Task: estimate the r²SCAN result for K2TaNbO6 [R3m] (-1.5% biaxial strain in the (11-20) plane).
Answer: cell parameter a 5.615 angstrom, c-axis lattice parameter 13.69 angstrom, mass per unit volume 5.899 g/cm^3, mean distance to the closest neighbouring atom 2.094 angstrom, shortest K nearest-neighbour distance 2.725 angstrom and longest K bond length in the first coordination shell 2.862 angstrom

Q: What does GGA-PBEsol give for Rb4PCl [P-6m2] (at 0.5 GPa)?
A: The cell parameter a is 5.640 angstrom, the c-axis lattice parameter is 7.320 angstrom, the mass per unit volume is 3.362 g/cm^3, the mean distance to the closest neighbouring atom is 3.306 angstrom, the shortest P nearest-neighbour distance is 3.256 angstrom and the longest P bond length in the first coordination shell is 3.675 angstrom.

Task: estimate the GGA-PBEsol result for ordered Sn1.5Ge1.5N4 [Pm] (+2.25% biaxial strain in the (001) plane).
Answer: cell parameter a 8.470 angstrom, lattice constant b 3.319 angstrom, c-axis lattice parameter 8.391 angstrom, mass per unit volume 5.562 g/cm^3, mean distance to the closest neighbouring atom 1.907 angstrom and shortest Sn nearest-neighbour distance 1.994 angstrom

Q: What does GGA-PBE give for discandium trisulfide (Sc2S3) [C2/m]?
A: The cell parameter a is 6.409 angstrom, the lattice constant b is 11.09 angstrom, the c-axis lattice parameter is 6.387 angstrom, the mass per unit volume is 2.890 g/cm^3, the mean distance to the closest neighbouring atom is 2.561 angstrom and the β (conventional cell) is 109.5 deg.
In the lab, Sc2S3 (orthorhombic, Fddd) shows a density of 2.91 g/cm³ (298 K).

Task: estimate the GGA-PBE result for YSc2N3 [P-3m1] (+2% uniaxial strain along [0001]).
Answer: cell parameter a 3.279 angstrom, c-axis lattice parameter 8.213 angstrom, mass per unit volume 4.796 g/cm^3, mean distance to the closest neighbouring atom 2.321 angstrom, shortest Y nearest-neighbour distance 2.400 angstrom and longest Y bond length in the first coordination shell 2.400 angstrom

Task: estimate the PBE+U result for BaSr2Cr6O12 [P-6].
Answer: cell parameter a 9.556 angstrom and c-axis lattice parameter 3.135 angstrom

Q: What does r²SCAN+D3(BJ) give for TiSn3Se8 [C2/m] (+1% biaxial strain in the (100) plane)?
A: The cell parameter a is 25.04 angstrom, the lattice constant b is 3.800 angstrom, the c-axis lattice parameter is 6.653 angstrom, the mass per unit volume is 5.622 g/cm^3, the mean distance to the closest neighbouring atom is 2.663 angstrom and the shortest Sn nearest-neighbour distance is 2.702 angstrom.

Task: estimate the GGA-PBEsol result for Na6S5O [P3] (-1% uniaxial strain along [1-100]).
Answer: cell parameter a 7.442 angstrom, c-axis lattice parameter 5.314 angstrom, mass per unit volume 2.033 g/cm^3, mean distance to the closest neighbouring atom 2.262 angstrom, shortest O nearest-neighbour distance 1.717 angstrom and longest O bond length in the first coordination shell 1.717 angstrom